DFT results

We ran DFT (r2SCAN) on a P_S center (site 2 of 2) in trigonal Mg3S2Se [P3m1] (on 1 of 8 sublattice sites) and found that its net spin moment of the cell is 0.997 μB and its largest spin moment on one atom is 0.320 μB.
When a Sb_S center (next to 2 In and 1 Sn) in rhombohedral In4SnS8 [R3m] (on 1 of 16 sublattice sites) is calculated with DFT-PBEsol (remark: doubtful), the net spin moment of the cell is 0.481 μB and the largest spin moment on one atom is 0.108 μB.
We ran PBE+D3(BJ) on a neutral Te-on-Zn antisite (site 3 of 3) in HgZnTe2 [P3m1] (36-atom cell) and found that its net spin moment of the cell is 0.000 μB and its largest spin moment on one atom is 0.000 μB.
We ran BLYP on a V_N⁰ center (site 1 of 4) in monoclinic Mg2SnSiN4 [Pc] (32-atom supercell) and found that its net spin moment of the cell is 0.999 μB and its largest spin moment on one atom is 0.130 μB.
We ran DFT-PBEsol on In substituting for Mg in CaMgS2 [R-3m] (1 in 7) and found that its net spin moment of the cell is 1 μB and its largest spin moment on one atom is 0.334 μB.
When a neutral Li-on-Hf antisite in Li2HfMoO6 [R3] (40-atom cell) is calculated with DFT-PBEsol, the net spin moment of the cell is 3 μB and the largest spin moment on one atom is 0.553 μB.
We ran PBEsol+D3 on a P_Se center (next to 3 Bi and 3 Sb) in monoclinic BiSb3Se3Te3 [Cm] (on 1 of 9 sublattice sites) (remark: doubtful) and found that its net spin moment of the cell is 0.001 μB and its largest spin moment on one atom is 0.000 μB.
We ran DFT (LDA) on a V_Ga⁰ center (next to 2 As and 2 P) in orthorhombic Ga3Al2P4As [Imm2] (30-atom supercell) (remark: doubtful) and found that its net spin moment of the cell is 0.371 μB and its largest spin moment on one atom is 0.037 μB.
We ran DFT-PBE on a Cd_Na center in monoclinic NaCrO2 [C2/m] (on 1 of 8 sublattice sites) and found that its net spin moment of the cell is 1.001 μB and its largest spin moment on one atom is 2.872 μB.
We ran DFT-PBE on a neutral Ga vacancy in a sheet of GaS (36-atom cell) and found that its net spin moment of the cell is 0.999 μB and its largest spin moment on one atom is 0.288 μB.
When a F_i⁰ center in trigonal Rb2IrF6 [P-3m1] (27-atom supercell) is calculated with DFT-PBE, the net spin moment of the cell is 2 μB and the largest spin moment on one atom is 0.493 μB.
We ran DFT-PBEsol on a Li_Cu center in cubic YCu2Er [Fm-3m] (on 1 of 16 sublattice sites) (remark: doubtful) and found that its net spin moment of the cell is 20.14 μB.
We ran DFT-PBE on a neutral Mn vacancy in MnTiO3 [R3c] (40-atom cell) and found that its net spin moment of the cell is 3.002 μB and its largest spin moment on one atom is 4.283 μB.
We ran DFT (LDA) on a Cd_Ga center (site 2 of 6) in trigonal In2Ga6Se5S3 [P3m1] (Cd doping level: 16.7%) (remark: doubtful) and found that its net spin moment of the cell is 0.020 μB and its largest spin moment on one atom is 0.009 μB.
We ran DFT (LDA) on a neutral Ti vacancy in TiO2 [Imma] (under +3% of biaxial strain in the (100) plane, 30-atom cell) and found that its net spin moment of the cell is 0.003 μB and its largest spin moment on one atom is 0.001 μB.
When a V_Ge⁰ center in orthorhombic GeSe [Pnma] (biaxial ε_∥ = +2% on (100), 32 atoms/cell) is calculated with SCAN (remark: doubtful), the net spin moment of the cell is 0.459 μB and the largest spin moment on one atom is 0.065 μB.
We ran DFT-PBEsol on a neutral Zn vacancy (site 2 of 3) in MgZn5O6 [R3] (24-atom cell) (remark: doubtful: the moment doesn't fit the electron count, so bands are partly filled on this k-mesh) and found that its net spin moment of the cell is 1.81 μB and its largest spin moment on one atom is 0.289 μB.
We ran DFT (r2SCAN) on a V_Y⁰ center in tetragonal Y2ScInN4 [I4/mmm] (32-atom supercell) (remark: doubtful: the moment doesn't fit the electron count, so bands are partly filled on this k-mesh) and found that its net spin moment of the cell is 2.58 μB and its largest spin moment on one atom is 0.296 μB.
We ran DFT-PBE on Bi substituting for Ti (site 3 of 3) in Ba2SrTi3O9 [P3m1] (1 in 6) and found that its net spin moment of the cell is 1 μB and its largest spin moment on one atom is 0.179 μB.
We ran DFT (r2SCAN) on an In_Pb center (next to 4 S and 2 Te) in monoclinic Pb6S3SeTe2 [P2/m] (on 1 of 12 sublattice sites) (remark: doubtful: the moment doesn't fit the electron count, so bands are partly filled on this k-mesh) and found that its net spin moment of the cell is 0.539 μB and its largest spin moment on one atom is 0.112 μB.
When orthorhombic GeSn3PO7 [Pmm2] (far configuration) is calculated with DFT (LDA) (remark: doubtful: the moment doesn't fit the electron count, so bands are partly filled on this k-mesh), the net spin moment of the cell is 0.561 μB and the largest spin moment on one atom is 0.211 μB.
We ran SCAN on a Ga_P⁰ center (site 3 of 4) in rhombohedral InGa3P4 [R3m] (32-atom supercell) (remark: doubtful) and found that its net spin moment of the cell is 0.216 μB and its largest spin moment on one atom is 0.035 μB.
When a V_B⁰ center in monoclinic NaMgBO3 [C2/c] (36-atom supercell) is calculated with DFT (r2SCAN), the net spin moment of the cell is 3 μB and the largest spin moment on one atom is 0.884 μB.
We ran DFT-PBEsol on a V_Si⁰ center (site 1 of 2) in tetragonal HfZrSi2O8 [I-4] (24-atom supercell) and found that its net spin moment of the cell is 4 μB and its largest spin moment on one atom is 0.590 μB.